* BaPd2GeSe4 (space group I-42m): r2SCAN+rVV10 (remark: metallic, and in good metals electrons carry most of the heat) Pugh's ratio B/G 2.89, P-wave velocity VP 3.76 km s⁻¹, speed of sound (transverse waves) 1.83 km s⁻¹, mean sound speed 2.05 km s⁻¹, Debye temperature 212 K, minimum lattice thermal conductivity 0.49 W/(m K)
* Fe2VS4 (space group Cm): DFT-r2SCAN Pugh's ratio B/G 1.77, P-wave velocity VP 5.59 km s⁻¹, speed of sound (transverse waves) 3.17 km s⁻¹, mean sound speed 3.53 km s⁻¹, Debye temperature 412 K, minimum lattice thermal conductivity 1.0 W/(m K)
* Mn3Fe2V(PO4)6 (space group P1): r2SCAN+U Pugh's ratio B/G 2.49, P-wave velocity VP 7.81 km s⁻¹, speed of sound (transverse waves) 3.99 km s⁻¹, mean sound speed 4.47 km s⁻¹, Debye temperature 582 K, minimum lattice thermal conductivity 1.7 W/(m K)
* BaAg6Si2 (space group P4/mmm): DFT-r2SCAN (remark: metallic, and in good metals electrons carry most of the heat) Pugh's ratio B/G 2.53, P-wave velocity VP 3.97 km s⁻¹, speed of sound (transverse waves) 2.02 km s⁻¹, mean sound speed 2.26 km s⁻¹, Debye temperature 249 K, minimum lattice thermal conductivity 0.61 W/(m K)
* Co2HfSi (space group Cmcm): DFT-r2SCAN Pugh's ratio B/G 1.52, P-wave velocity VP 5.73 km s⁻¹, speed of sound (transverse waves) 3.39 km s⁻¹, mean sound speed 3.76 km s⁻¹, Debye temperature 470 K, minimum lattice thermal conductivity 1.2 W/(m K)
* Cs2AuH (space group Cmcm): r2SCAN+rVV10 Pugh's ratio B/G 2.09, P-wave velocity VP 1.97 km s⁻¹, speed of sound (transverse waves) 1.07 km s⁻¹, mean sound speed 1.19 km s⁻¹, Debye temperature 107 K, minimum lattice thermal conductivity 0.21 W/(m K)
* SrRuSi2 (space group P21/m): DFT-r2SCAN (remark: metallic, and in good metals electrons carry most of the heat) Pugh's ratio B/G 1.80, P-wave velocity VP 5.91 km s⁻¹, speed of sound (transverse waves) 3.34 km s⁻¹, mean sound speed 3.71 km s⁻¹, Debye temperature 412 K, minimum lattice thermal conductivity 0.97 W/(m K)
* LaMnGe3 (space group I4mm): DFT-r2SCAN (remark: metallic, and in good metals electrons carry most of the heat) Pugh's ratio B/G 1.96, P-wave velocity VP 4.22 km s⁻¹, speed of sound (transverse waves) 2.33 km s⁻¹, mean sound speed 2.59 km s⁻¹, Debye temperature 284 K, minimum lattice thermal conductivity 0.67 W/(m K)
* YScAu6 (space group Pmm2): DFT-r2SCAN (remark: metallic, and in good metals electrons carry most of the heat) Pugh's ratio B/G 3.54, P-wave velocity VP 3.41 km s⁻¹, speed of sound (transverse waves) 1.54 km s⁻¹, mean sound speed 1.74 km s⁻¹, Debye temperature 195 K, minimum lattice thermal conductivity 0.51 W/(m K)
* HfTaFeCo (space group F-43m): DFT-r2SCAN (remark: metallic, and in good metals electrons carry most of the heat) Pugh's ratio B/G 2.32, P-wave velocity VP 4.67 km s⁻¹, speed of sound (transverse waves) 2.44 km s⁻¹, mean sound speed 2.73 km s⁻¹, Debye temperature 330 K, minimum lattice thermal conductivity 0.87 W/(m K)
* CrZn2Ga (space group P4/mmm): DFT-r2SCAN (remark: metallic, and in good metals electrons carry most of the heat) Pugh's ratio B/G 1.45, P-wave velocity VP 5.04 km s⁻¹, speed of sound (transverse waves) 3.02 km s⁻¹, mean sound speed 3.34 km s⁻¹, Debye temperature 410 K, minimum lattice thermal conductivity 1.0 W/(m K)
* La3SbO7 (space group P-1): DFT-r2SCAN Pugh's ratio B/G 2.21, P-wave velocity VP 5.96 km s⁻¹, speed of sound (transverse waves) 3.17 km s⁻¹, mean sound speed 3.54 km s⁻¹, Debye temperature 425 K, minimum lattice thermal conductivity 1.1 W/(m K)